First-principles data

We ran r2SCAN meta-GGA on ordered Zr2Ge0.5Si0.5 (space group #124) and found that its shortest Ge–Ge distance is 2.67 Å, its shortest Si–Si distance is 2.67 Å and its closest Zr–Si contact distance is 2.82 Å.
When the (100) surface of Sr2MgGe2O7 (space group P-421m) (ending in O over Sr) is calculated with r2SCAN meta-GGA, the outward relaxation of surface O atoms relative to the slab center is -0.28 Å.
We ran r²SCAN+U on the (001) face of α-nickel(II) molybdate (top layer O (out of 3 O), then Mo, from the bulk band edges) and found that its ionisation energy is 8.17 eV.
When Ag/Ca site exchange in Ag7Ca2 (space group #63) (charge: 0) is calculated with r2SCAN meta-GGA, the E_f (close antisite pair) is 1.32 eV.
When the (10-10) face of NbKS2 (space group #194) (top layer S, then KNb, from the bulk band edges) is calculated with HSE06 hybrid DFT, the ionisation energy is 3.34 eV.
We ran r2SCAN meta-GGA on C on O's site next to Si on In's site in bixbyite In2O3 (space group Ia-3) (remark: the host may rearrange around C_O–Si_In(+7); C_O–Si_In(+7) may not be converged) and found that its metastable ε(7+/6+) − Ev is 0.29 eV.
When substitutional N on the O site (N_{O}) in SnSr6O8 (space group #225) (24e site (0.21, 0, 0)) is calculated with r²SCAN with HSE06 band edges (remark: further charges may be stable), the FWHM at 300 K of the luminescence from hole capture by a centre of charge -1 is 0.58 eV.
When the (001) face of Sn3In3Mg2 (space group #47) (top layer half a layer of Sn, then MgIn) is calculated with r2SCAN meta-GGA, the outward relaxation of surface Sn atoms relative to the slab center is -0.08 Å.
When the (010) face of IrAg2CaF8 (space group #10) (top layer half a layer of CaF2, then Ag) is calculated with r2SCAN meta-GGA, the sphere-integrated magnetisation of the outermost iridium atoms is 0.42 Bohr magnetons.
We ran HSE06 hybrid DFT on the (001) face of CuAu-I ordered In0.5Ga0.5As (top layer half a layer of Ga, then As, from the bulk band edges) and found that its conduction band minimum below the vacuum level is 4.30 eV.
We ran r2SCAN meta-GGA on the (11-20) face of CuIrNi2Sc4 (space group #166) (top layer CuIrNi2Sc4, then CuIrNi2Sc4) and found that its specific surface energy is 1.52 J/m^2.
When a neutral vacant O site (Va_{O}) (on the site with bonds of Zn 1.98, In 2.15, In 2.17, In 2.17 Å) in ordered crystalline indium gallium zinc oxide (neutral) is calculated with CCSD(T) embedded in RPA+ (remark: this method missed its lab check), the defect formation energy (reference: ½ O2, isolated molecule) is 4.84 eV.